PET-OMat-S (machine-learned potential) gives a BaMgS$_{2}$(010) slab (space group Pmmn) (12.5 Å film) a surface energy of 0.45 J/m². PBEsol gives a ScWO$_{4}$(010) slab (space group Cmmm) (13.9 Å film) a surface energy of 0.65 J/m². SevenNet-0 (machine-learned potential) gives an AuInBi(10$\bar{1}$0) slab (space group P6$_{3}$mc) (7.8 Å film) a surface energy of 0.19 J/m². PET-OMat-S (machine-learned potential) predicts that a HfCoSi(010) slab (space group Pnma) (7.6 Å film) has a surface energy of 2.36 J/m². r²SCAN+D3(BJ) gives a ZrPdSn(11$\bar{2}$0) slab (space group P6$_{3}$/mmc) (9.3 Å film) a surface energy of 1.76 J/m². r²SCAN predicts that a PdPtSb$_{2}$(10$\bar{1}$0) slab (space group P$\bar{3}$m1) (7.1 Å film) has a surface energy of 0.73 J/m². SevenNet-l3i5 (machine-learned potential) gives the (100) surface of Mg2Rh2Al (space group P4/mbm) (9.4 Å film) a surface energy of 1.62 J/m². rev-vdW-DF2 predicts that the (100) surface of CrB-type LaGa (space group Cmcm) (8.9 Å film) (remark: doubtful: it includes the strain energy of another functional's geometry) has a surface energy of 1.11 J/m². r²SCAN gives the (11-20) surface of Cs4BeP2 (space group R-3m) (6.0 Å film) a surface energy of 0.18 J/m². r²SCAN+rVV10 gives a LiNbO3-type LiReO$_{3}$(11$\bar{2}$0) slab (10.1 Å film) (remark: doubtful: it includes the strain energy of another functional's geometry) a surface energy of 1.48 J/m². rev-vdW-DF2 predicts that a Hf$_{2}$Nb$_{2}$C$_{3}$(001) slab (space group C2/m) (5.3 Å film) (remark: doubtful: it includes the strain energy of another functional's geometry) has a surface energy of 2.62 J/m². PBEsol gives a Zr$_{4}$NbPd$_{3}$(110) slab (space group P4/mmm) (12.0 Å film) a surface energy of 1.75 J/m². r²SCAN predicts that a BaCaAs$_{2}$(11$\bar{2}$0) slab (space group P$\bar{6}$m2) (11.8 Å film) has a surface energy of 0.81 J/m². PBEsol predicts that a WPt$_{2}$Ni(100) slab (space group I4/mmm) (3.8 Å film) has a surface energy of 2.69 J/m². PBEsol predicts that an Y$_{3}$MnAl$_{3}$Ge$_{2}$(10$\bar{1}$0) slab (space group P$\bar{6}$2m) (11.9 Å film) (remark: not the ground state) has a surface energy of 1.45 J/m². SevenNet-0 (machine-learned potential) predicts that a Ta$_{3}$WMo(100) slab (space group C2/m) (13.1 Å film) has a surface energy of 2.74 J/m².